First-principles data

hybrid DFT (HSE06) gives BaCu2SiSe4 (I222) (+1.6% uniaxial strain along [100]) a distance from Ba to its farthest first-shell neighbor of 3.399 Å and a mean transverse strain ε_trans of -0.735 %.
DFT (r2SCAN) gives NaH6PO6 (P212121, No. 19) (remark: without LO-TO splitting) an ω_max(Γ) of 3719 cm-1.
DFT (LDA) predicts that HfPd2Cu (P4/mmm) has a density of states N(E) averaged over approximately EF ± 0.2 eV of 0.894 states/eV per atom and an avg. Fermi velocity vF of 2.594 10⁵ m/s.
DFT (LDA) predicts that CuAgZnBr4 (P1) (P1 order with 67% unlike pairs) (remark: doubtful: it includes the strain energy of another functional's geometry) has an enthalpy of formation of -0.71 eV atom⁻¹.